Within r2SCAN+rVV10, WCl5 adsorbed on chlorinated rutile TiO2(110), with 2.6 terminal Cl and 2.6 bridging Cl per nm² (coverage 0.87 per nm², intact) (remark: the gap nearly closes, so it's sensitive to the cell and method) is found to have a shortest bond from adsorbate Cl to surface Ti of 2.53 Å, a shortest bond from adsorbate W to surface Cl of 2.51 Å and a largest W-Cl bond length change, adsorbed minus free molecule of 0.198 Å.
Within RPBE, Ru segregated at the Σ5 (310)[001] symmetric tilt grain boundary in bcc Mo (one solute atom per 0.78 nm²) (remark: the same calculation in r2SCAN missed its lab check) is found to have a lowest segregation energy, referenced to a substitutional site in bulk Mo (negative values favour segregation) of -0.65 eV.
Within HSE06 on r2SCAN geometries, GaN (P63mc) with Mg on 2.78% of the Ga sites (1.2×10²¹ cm⁻³) (periodic array of neutral dopants, at the undoped r2SCAN lattice, no spin-orbit coupling) (remark: not checked against measurements) is found to have a hole–dopant scattering potential (rms matrix element × cell volume) for states 0.61 Å⁻¹ apart and 0.17 eV from the band edge of 32 eV Å³.
The etch step CH3F(g) → CH3 (on 1 N) + F (on 1 Ga) (CH3F breaking its C-F bond) on pristine GaN(10$\bar{1}$0) (0.99 nm² cell) was studied in transition-state theory on RPBE//r2SCAN+rVV10 (remark: not checked against measurements), where its log10 of the elementary-step rate per free surface site in s⁻¹ from the gas at p = 1 Torr and T = 25 °C equals -16.5, its log10 of the elementary-step rate per free surface site in s⁻¹ from the gas at p = 1 Torr and T = 250 °C equals -8.3 and its log10 of the elementary-step rate per free surface site in s⁻¹ from the gas at p = 1 Torr and T = 600 °C equals -3.6.
A C atom (in C3H5O2; bonded to 2 O and C) of reacted EtCOOH (split into C3H5O2 (on Zr) and H (on O)) on hydroxylated monoclinic ZrO$_2$($\bar{1}$11) surface (4.5 bridging OH/nm²) (coverage 0.75 per nm²) was studied in r2SCAN on r2SCAN+rVV10 geometries (remark: other products may be lower; less sure, as electrons probably drifted into a level that the hole pulls down), where its atoms-in-molecules (AIM) charge on C with the core vacancy present and its charge counted equals 0.48 e and its increase in the adsorbate's Bader electron population with the core hole (an overestimate of the charge transfer) equals 0.21.
Within r²SCAN, a pair of substitutional Mg and S atoms on the Cu sublattice of Cu (Fm$\bar{3}$m) (108-site supercell, 3.48 Å apart, on lattice sites 3.57 Å apart, sharing 4 host neighbours) is found to have a d$_{min}$(S-Cu) of 2.49 Å and a displacement of S from the ideal lattice site of 0.12 Å.
the gas-phase ion-pair formation e⁻ + PtI → Pt⁺ + I⁻ + e⁻ was studied in CCSD(T)//ωB97X-D3(BJ) (remark: not checked against measurements), where its minimum energy thermochemically required for the reaction at 0 K equals 8.41 eV.
the reactant complex of the gas-phase reaction HfCpCl3 + cyclo[OSiH2OSiH2] → Hf(OSiH2OSiH2Cl)CpCl2 (singlet; second reactant: a molecular model of a siloxane ring of two Si; surface modeled: silica) was studied in ωB97M-V//ωB97X-D3(BJ) (remark: not checked against measurements), where its ΔH_298 with respect to the isolated reactants equals -75.9 kJ/mol.
Within GGA-PBEsol, Pd on Al's site in α-Al2O3 (R-3c) (charge +1) is found to have an on-site IFC of Pd (softest axis) of 42.3 eV/Å², an on-site force constant of Pd along the intermediate principal axis of 45.5 eV/Å² and an on-site spring constant k$_{max}$ of palladium in the direction of greatest stiffness of 45.5 eV/Å².
Within rev-vdW-DF2 on r2SCAN+rVV10 geometries, isolated Fe atom on a suspended pristine GaS monolayer (remark: the same calculation in r2SCAN+rVV10 missed its lab check) is found to have a binding energy at the most stable site, relative to the free atom (positive = bound) of 2.97 eV and a ΔE$_{TS}$ for atom permeation, referenced to the gas-phase atom of -0.75 eV.
CCHCHCCC adsorbed on Ru(10-11) was studied in optB88-vdW//rev-vdW-DF2 (remark: the same calculation in rev-vdW-DF2 missed its lab check), where its energy of formation from CH$_4$(g) and H$_2$(g) equals 5.56 eV.
Ti(CH3C(CH2)CH3)CpCl2 adsorbed on Al-terminated γ-TiAl(110) was studied in r2SCAN+rVV10//rev-vdW-DF2 (remark: the same calculation in rev-vdW-DF2 missed its lab check; the slab's lower magnetic state isn't used), where its formation energy taking Ti(s), CH$_4$(g), HCl(g) and H$_2$(g) as the reference states equals 5.25 eV.